Calculated properties

ordered ZnS₀.₂Te₀.₈ (Cm), substitutional I impurity at the Te site (ITe) (site 2 of 2), substituted fraction x = 1/12
functional: HSE06
ΔE_sub: 1.65 eV

AgInTe2 (I-42d), Br substituting for Te, 1 in 16
functional: MACE-MPA-0 (machine-learned potential)
ΔE_sub: -0.19 eV